Calculated properties

amorphous oxide with a metal composition of In:Ga:Zn = 1:3:2, H atom (of a hydroxyl; nearest O at 1.016 and 1.47 Å; its O has Zn at 1.98 Å (which has 4 O), Ga at 2.08 Å (5 O), In at 2.21 Å (5 O)) at interstitial H (charge -1; as a hydroxyl; nearest metals Zn at 2.2 Å, Ga at 2.5 Å, Ga at 2.7 Å, In at 2.8 Å and Ga at 3.0 Å) by HSE06 on r²SCAN geometries (remark: such values missed their lab check, which had only other elements; a learned potential made the glass; it may ionize in a larger cell; metals trap two of the electrons, and in HSE06 such forms are almost never as stable as charge +1; includes a lasting rearrangement of the glass) → nuclear quadrupole coupling constant C_Q of ²H 0.156 MHz, quadrupole asymmetry parameter η 0.01
amorphous Ga-Zn oxide (Ga:Zn = 5:1), 12 Zn atoms, defect-free, quenched sample 1 by LAK on r²SCAN geometries (remark: such values missed their lab check; a learned potential made the glass) → average absolute nuclear quadrupole coupling constant C_Q of ⁶⁷Zn across all sites 21.8 MHz, average absolute ⁶⁷Zn NQCC (C_Q) across the 7 sites bonded to 4 O atoms 24.2 MHz, average absolute ⁶⁷Zn NQCC (C_Q) across the 5 sites bonded to 5 O atoms 18.6 MHz
one Cd atom on a free-standing graphene monolayer with a divacancy and 4 substitutional O at its rim, transition state for permeation through the layer by r²SCAN+rVV10 (remark: the spin state depends on the k-mesh) → site-projected moment of Cd (Hirshfeld scheme) 0.20 μ_B, total spin magnetic moment 1.01 μ_B
a shorted capacitor of tetragonal (P4mm) PbTiO3 (001) between VN(001) electrodes, 17 cation planes thick, ending in TiO2, rock-salt VN strained to fit the film, abrupt single-domain model by r²SCAN+rVV10 (remark: not checked against measurements) → min. principal electrode strain for lattice matching to the film (tensile > 0) -5.3 %, max. principal electrode strain for lattice matching to the film (tensile > 0) -5.3 %